r²SCAN predicts that ScMnH8 [I-4] (no spin) has a volume of 7 Å³ per atom.
r2SCAN+rVV10 predicts that NaAgHgO2 [I4mm] has a volume of 15 Å³ per atom.